Calculated properties

thermal ALD of TiSi2 on Si-terminated C49-TiSi2(021) (axes a < c < b) from Ti(N(CH3)2)2Cl2, then SiHCl3, then H2, doses: 10 Pa for 2 s then 100 Pa for 10 s then 100 Pa for 10 s, with 5 s purges
functional: a mean-field microkinetic model on rev-vdW-DF2 (worse than guessing on published processes)
remark: this model missed its lab check; growth from the precursor alone may be false; the model has no sink for the precursor's carbon, so any that stays limits growth; some by-products' volatility is assumed; no growth of TiSi2, with solid TiN favoured; that may be false, as this functional puts deposition too far uphill
net Si GPC at 100 °C: 0.00 atoms/nm²
net Ti GPC at 100 °C: 0.00 atoms/nm²

thermal atomic layer deposition of Ti5Si3 on the Si/Ti-terminated Ti5Si3(0001) surface using Ti(N(CH3)2)_4 followed by SiH3CH3, doses: 10 Pa for 2 s then 100 Pa for 10 s, with 5 s purges
functional: a mean-field microkinetic model on optB88-vdW//rev-vdW-DF2 (worse than guessing on published processes)
remark: this model missed its lab check; the model has no sink for the precursor's carbon, so any that stays limits growth; saturation is unsure, as dense layers rebuild the surface; no growth of Ti5Si3, with solid SiC favoured; that may be false, as this functional puts deposition too far uphill
net Si GPC at 300 °C: 0.00 atoms/nm²
net Ti GPC at 300 °C: 0.00 atoms/nm²
net Si GPC at 400 °C: 0.00 atoms/nm²
net Ti GPC at 400 °C: 0.00 atoms/nm²

thermal ALD of ZrSi2 on Si-terminated ZrSi2(021) (axes c < a < b) from ZrCp2Cl2, then SiH3CH3, doses: 10 Pa for 2 s then 100 Pa for 10 s, with 5 s purges
functional: a mean-field microkinetic model on RPBE//rev-vdW-DF2 (worse than guessing on published processes)
remark: this model missed its lab check; the model has no sink for the precursor's carbon, so any that stays limits growth; no growth of ZrSi2, with solid SiC favoured; that may be false, as this functional puts deposition too far uphill
net Si GPC at 300 °C: 0.018 atoms/nm²
net Zr GPC at 300 °C: 0.00 atoms/nm²